{"compound": "gaseous Ti(OEt)2⁺", "system": "cation of: diethoxotitanium", "method": "ωB97M-V//ωB97X-D3(BJ)", "spin multiplicity of the ground state": 2}
{"compound": "a-HfO2 on a-In2O3", "system": "O atom (bonded to 3 Hf at 2.08 to 2.48 Å and 1 In at 2.21 Å; 2.4 Å into the amorphous HfO2 from the interface) in a stack", "method": "PBEsol ΔSCF on HSE06 geometries", "remark": "atoms' shifts narrowly missed their lab check; one small model of the interface; includes this model's interface dipole", "O 1s core-level shift with respect to the mean binding energy in the a-In2O3 interior [eV]": 0.14, "ΔEB(O 1s, initial state) relative to the amorphous In2O3 interior mean [eV]": -0.23, "total minus initial-state O 1s core-level shift (both relative to the mean line inside the amorphous In2O3) [eV]": 0.37}
{"compound": "clean (0001) facet of Ru", "system": "full inhibitor layer of chlorotrimethylsilane (bound by SiMe3Cl → SiC3H8Cl* + ½ H2), grafting density 1.9 molecules/nm², 1.57 nm² simulation cell", "method": "r2SCAN+rVV10", "remark": "a denser layer of further products may form; a molecule has in effect broken; another form might fill its gaps", "fractional surface coverage by the molecules' van der Waals spheres": 0.67, "diameter of the widest gap between adsorbed molecules [Å]": 5.1, "average height of each molecule's highest atom above the surface [Å]": 4.8}
{"compound": "methylated a-SiO2 (SiOCH model) with 2.8 Si-CH3 and 1.4 OH per nm²", "system": "tricarbonyl(cycloheptatriene)molybdenum adsorbed, surface cell area 1.45 nm²", "method": "r2SCAN+rVV10", "remark": "one patch of a glass that a learned potential made; the slab may have a lower form", "shift in the slab cell's dipole moment caused by adsorption (positive end towards vacuum counted as positive) [e Å]": -0.42, "ΔZPE for adsorption [eV]": 0.04, "adsorption entropy ΔS_ads at 250 °C and 1 bar, harmonic approximation [J/(mol K)]": -203}
{"compound": "decomposition of adsorbed hexafluoroacetylacetonate to adsorbed CF3C(O)CC(CF3)O and adsorbed H on Ir(111)", "system": "hfac: hexafluoroacetylacetonate", "method": "harmonic transition-state theory on optB88-vdW//rev-vdW-DF2", "remark": "the same calculation in rev-vdW-DF2 missed its lab check on barriers", "log₁₀ of the forward rate constant kf (s⁻¹) at 200 °C": 6.5, "log₁₀ of the forward rate constant kf (s⁻¹) at 300 °C": 7.8, "log₁₀ of the forward rate constant kf (s⁻¹) at 400 °C": 8.6, "log10 of the backward rate constant in site⁻¹ s⁻¹ at 300 °C and unit coverages": 5.4}
{"compound": "the gas-phase reaction Mo(cyclo[CH2CHCHCHCHCHCH])(CO)2 + Si(NH2)4 → MoH(cyclo[CH2CHCHCHCHCHCH])(NHSi(NH2)3)(CO)2", "system": "second reactant: a molecular model of an amino group; surface modeled: silicon nitride", "method": "ωB97M-V//ωB97X-D3(BJ)", "remark": "not checked against measurements", "enthalpic barrier at 298 K from infinitely separated reactants along the singlet reaction path [kJ mol⁻¹]": 27.0}
{"compound": "Hf(OiPr)4 adsorbed on hydroxylated α-Al2O3(0001), with 15.3 bridging OH per nm²", "system": "adsorbed as the whole molecule, 0.73 per square nanometre", "method": "HSE06-D3//r2SCAN+rVV10", "remark": "not checked against measurements; counts from the monomer, though the vapour can be largely dimers", "E_ads (negative for stable adsorption) [eV]": -2.31}
{"compound": "the gas-phase dissociative electron attachment e⁻ + IrO2I2 → IrO2I⁻ + I", "method": "ωB97M-V//ωB97X-D3(BJ)", "remark": "not checked against measurements", "reaction threshold energy from thermochemistry at 0 K [eV]": -2.28}
{"compound": "CClLa2", "space_group": "R-3m", "system": "structure optimized with r2SCAN", "method": "PBEsol + Boltzmann transport with a constant relaxation time", "remark": "the same calculation in r2SCAN missed its lab check on Hall coefficients for a constant mean free path; so anisotropic that a polycrystal's value can lie far from the mean", "ordinary low-field Hall coefficient RH for B ∥ a at 295 K (negative for electrons) [×10⁻¹⁰ m³/C]": -5.32, "low-field ordinary RH (295 K, H ∥ c) [×10⁻¹⁰ m³/C]": -4.39, "low-field ordinary Hall constant at 295 K, averaged over field directions (positive if hole-like) [×10⁻¹⁰ m³/C]": -5.01}
{"compound": "a-InZnO (In:Zn = 1:5)", "system": "O atom (neighbours Zn at 1.93 Å (which has 5 O), Zn at 1.94 Å (3 O), Zn at 2.03 Å (5 O), In at 2.17 Å (6 O); 3.0 Å from the defect) at an O vacancy holding one H (charge -1; as H on metal; the missing O was bonded to 4 Zn; nearest metals Zn at 1.8 Å, Zn at 1.9 Å, Zn at 2.4 Å, Zn at 2.6 Å and Zn at 3.2 Å)", "method": "r2SCAN", "remark": "such values missed their lab check; a learned potential made the glass; it may ionize in a larger cell; metals trap two of the electrons, and in HSE06 such forms are almost never as stable as charge +1", "C_Q(¹⁷O) [MHz]": -1.71, "asymmetry parameter η of the electric field gradient tensor": 0.81}
{"compound": "underdense amorphous InGaZnO4 of density 5.24 g/cm³", "system": "Zn atom (bonded to 4 O; 3.42 Å from the defect) at an O vacancy (charge +2; the missing O was bonded to 2 Ga and 1 Zn; nearest metals Ga at 2.3 Å, Ga at 2.8 Å, Zn at 3.4 Å and In at 4.0 Å)", "method": "LAK on r2SCAN geometries", "remark": "such values missed their lab check; a learned potential made the glass", "⁶⁷Zn quadrupolar coupling constant C_Q [MHz]": 24.7}
{"compound": "surface-bound SiCl4 on silicon-terminated CoSi2(111)", "method": "rev-vdW-DF2", "ΔZPE of adsorption [eV]": 0.02, "net adsorbate charge (Bader partitioning of the electron density) [e]": -0.05, "ΔΦ upon adsorption (1 adsorbate per 1.12 nm²) [eV]": -0.09, "harmonic ν_max of the adsorbate [1/cm]": 593}
{"compound": "clean (111) facet of Cu", "system": "reaction Hf(OtBu)4 → Hf(OtBu)3* + OtBu* (Hf(OtBu)4 = tetrakis(tert-butoxo)hafnium) at a full inhibitor layer of 3-hexyne (bound by hexyne → C6H9* + ½ H2; 2.7 per nm²), surface cell area 1.48 nm²", "method": "optB88-vdW//r2SCAN+rVV10", "remark": "not checked against measurements; a higher saddle may lie on the way; an unconfirmed saddle", "saddle-point energy relative to the isolated reactants [eV]": 2.20, "energy barrier with respect to the adsorbed state [eV]": 3.58, "change in transition-state energy on inhibition, inhibited minus uninhibited, most favourable site on each surface [eV]": 2.96}
{"compound": "single Cl atom inserted into amorphous TaN", "system": "averaged over cells, excluding ZPE", "method": "r2SCAN", "remark": "not checked against measurements; a most stable site has a host atom moved to another place, and a lower one may have been missed; the glass itself settled at a site, which makes this unsure; a learned potential made the glass", "solution energy per atom at the most stable site relative to Cl2 gas [eV]": -0.73}
{"compound": "(110)-oriented W with a (2×1) superstructure of O in threefold hollows (one O per two surface W atoms)", "system": "aniline adsorbed, surface cell area 1.13 nm²", "method": "RPBE//r2SCAN+rVV10", "remark": "not checked against measurements", "molecular adsorption energy, E(surface + molecule) − E(surface) − E(molecule) [eV]": 0.06}
{"compound": "(01-12) surface of InF3", "system": "top In atom (originally bonded to 6 F) carrying 1 NMe2 (the surface has 1 F fewer), 1.17 nm² supercell", "method": "r2SCAN+rVV10", "Bader charge of the In atom [e]": 2.12, "total Bader charge of the ligands [e]": -0.40, "outward atomic displacement of In [Å]": 0.07, "shortest In-surface bond distance, d_min [Å]": 2.09, "number of surface bonds retained by the In atom": 5}